Calculated properties

## amorphous InGaZnO4, Zn atom (bonded to 4 O; 3.15 Å from the defect) at an O vacancy (charge +2; the missing O was bonded to 2 In, 1 Ga and 1 Zn; nearest metals Ga at 2.1 Å, In at 2.4 Å, Zn at 2.6 Å, In at 2.8 Å and Zn at 3.2 Å)
r2SCAN results
remark: not checked against measurements; a learned potential made the glass; includes a lasting rearrangement of the glass; without the cell's charged background, about 0.2 eV higher per unit of positive charge; with the core hole its sign may differ
Zn 1s binding energy shift in the initial-state approximation, relative to the Zn mean in the pristine film: -0.04 eV
initial-state Zn 1s core-level binding energy shift relative to the same atom in the defect-free structure: 0.21 eV